{"formula": "NaBiS₂", "sg": "Cmmm", "xc": "LAK", "remark": "doubtful: it includes the strain energy of another functional's geometry", "formation energy [eV per atom]": -0.88}
{"formula": "Sn3Bi6Te11Se", "sg": "Cm", "xc": "HSEsol", "calculated smallest direct gap [eV]": 0.825}
{"formula": "Ti₄InSnC₂", "sg": "P6̄m2", "xc": "HSE", "formation energy [eV per atom]": -0.83}
{"formula": "RhCu₂Al₄", "sg": "C2/m", "xc": "r²SCAN", "density of states within about 0.2 eV of the Fermi level [states/eV per atom]": 0.323}